Computed values

MgBeC4 in Cmmm was studied in LDA (remark: doubtful), where its conduction-band effective mass equals 0.47 m0.